First-principles data

trigonal Ti₂ZrS₃Se₃ (space group No. 156) (+4.5% uniaxial strain along [1-100], other dimensions held) was studied in rev-vdW-DF2, where its energy relative to the unstrained cell equals 13.12 meV/atom and its uniaxial stress, positive in tension equals 4.593 GPa.

MnPdTe2 (space group P-3m1) (-1.5% uniaxial strain along [0001], other dimensions held) was studied in SevenNet-0 (machine-learned potential), where its energy relative to the unstrained cell equals 1.746 meV/atom and its uniaxial stress, positive in tension equals -1.635 GPa.

Within rigid-ion Morse (force field), Mg2SnGeO6 (space group R3) (+0.5% biaxial strain in the (0001) plane) is found to have an energy relative to the unstrained cell of 0.657 meV/atom and a mean in-plane stress, positive in tension of 1.943 GPa.

orthorhombic PtNi₃Si₄ (space group No. 36) (-0.8% uniaxial strain along [010]) was studied in GFN1-xTB (tight binding) (remark: doubtful: it relaxed to a cell whose proportions differ from the given one's by over 8%), where its energy relative to the unstrained cell equals 0.053 meV/atom and its uniaxial stress, positive in tension equals -0.490 GPa.

Within SevenNet-0 (machine-learned potential), trigonal ordered Si₀.₅Sn₀.₂₅Ge₀.₂₅ (space group No. 157) (-3% biaxial strain in the (0001) plane) is found to have an energy relative to the unstrained cell of 15.11 meV/atom and a mean in-plane stress, positive in tension of -3.378 GPa.

rhombohedral CdCl₂ (space group No. 166) (+3% biaxial strain in the (0001) plane) was studied in revPBE+D3(BJ), where its energy relative to the unstrained cell equals 8.335 meV/atom and its mean in-plane stress, positive in tension equals 1.761 GPa.

Within DFT-PBEsol, TiRuIrAl (space group P4mm) (+2.4% biaxial strain in the (110) plane) is found to have an energy relative to the unstrained cell of 20.81 meV/atom and a mean in-plane stress, positive in tension of 9.798 GPa.

monoclinic ordered Cs₀.₅Rb₀.₅I₄ (space group No. 7) (-2% biaxial strain in the (001) plane) was studied in DFT-PBE, where its energy relative to the unstrained cell equals 1.159 meV/atom and its mean in-plane stress, positive in tension equals -0.176 GPa.

Within DFT-PBE, tetragonal Ta₃Ru₅B₂ (space group No. 127) (-2.4% uniaxial strain along [110]) (remark: doubtful) is found to have an energy relative to the unstrained cell of 10.25 meV/atom.

Within MACE-MPA-0 (machine-learned potential), rhombohedral Ga₅AlN₆ (space group No. 146) (-0.8% uniaxial strain along [0001]) is found to have an energy relative to the unstrained cell of 0.765 meV/atom and a uniaxial stress, positive in tension of -2.654 GPa.

cubic PtFeNi₆ (space group No. 225) (+1.5% biaxial strain in the (001) plane) was studied in EAM (force field), where its energy relative to the unstrained cell equals 2.422 meV/atom and its mean in-plane stress, positive in tension equals 2.205 GPa.

Within DFT-PBE, rhombohedral ZnSiN₂ (space group No. 166) (-3% biaxial strain in the (0001) plane) is found to have an energy relative to the unstrained cell of 32.19 meV/atom and a mean in-plane stress, positive in tension of -20.47 GPa.